Calculated properties

Formula, Space group, System, Functional, Remark, Result
Pd2SnGe, Pmn21, -2% uniaxial strain along [100], rVV10, -, electronic density of states near the Fermi level (within about 0.2 eV) 0.283 states/eV per atom; strain energy per atom 0.941 meV/atom; applied uniaxial stress (σ > 0 for tension) -0.714 GPa
tetragonal Ca-Hf-Cd-Sn compound CaHfCd₂Sn₄, No. 123, -, rev-vdW-DF2, doubtful, electronic density of states near the Fermi level (within about 0.2 eV) 0.502 states/eV per atom
VAsCl, -, two-dimensional (2D) nanosheet, DFT (LDA), doubtful, electronic density of states near the Fermi level (within about 0.2 eV) 0.888 states/eV per atom; near-EF spin polarization -25.01 %
trigonal In₂GaSb₃ (indium gallium antimonide), No. 156, -, PBEsol+SOC, doubtful, electronic density of states near the Fermi level (within about 0.2 eV) 0.031 states/eV per atom
TaWC2, P4/mmm, "+1.5% biaxial strain in the (001) plane, other dimensions held", RPBE, -, electronic density of states near the Fermi level (within about 0.2 eV) 0.410 states/eV per atom; average vF 8.234 10⁵ m/s
orthorhombic TaNb₃CN₃, No. 25, uniaxial strain ε = -0.5% along [001], DFT-PBEsol, -, electronic density of states near the Fermi level (within about 0.2 eV) 0.369 states/eV per atom; strain energy per atom 0.381 meV/atom; applied uniaxial stress (σ > 0 for tension) -2.388 GPa
W₄Te₃S₅, -, "two-dimensional (2D) nanosheet, biaxial in-plane strain ε = -0.75%", SCAN, -, electronic density of states near the Fermi level (within about 0.2 eV) 0.220 states/eV per atom
NbO2, I41/amd, -0.5% uniaxial strain along [110], DFT-r2SCAN, -, electronic density of states near the Fermi level (within about 0.2 eV) 0.237 states/eV per atom; strain energy per atom 0.257 meV/atom; applied uniaxial stress (σ > 0 for tension) -1.233 GPa
tetragonal FeNi₂Ge (iron nickel germanide), No. 123, "biaxial ε∥ = +1%, (001) plane", DFT-PBEsol, not the ground state, electronic density of states near the Fermi level (within about 0.2 eV) 0.765 states/eV per atom; average vF 2.107 10⁵ m/s; near-EF spin polarization -61.15 %; largest local spin magnetic moment μ_spin 2.099 μ_B; strain energy per atom 2.115 meV/atom; mean in-plane normal stress in the tension-positive convention 2.931 GPa
trigonal PtOTe, No. 156, -, r²SCAN+rVV10, doubtful, electronic density of states near the Fermi level (within about 0.2 eV) 0.080 states/eV per atom
trigonal Nb₂S₂SeTe, No. 156, -, rev-vdW-DF2, -, electronic density of states near the Fermi level (within about 0.2 eV) 0.918 states/eV per atom
orthorhombic HfPtSi₄ (hafnium platinum silicide), No. 38, P = 4 GPa, DFT-PBEsol, -, electronic density of states near the Fermi level (within about 0.2 eV) 0.474 states/eV per atom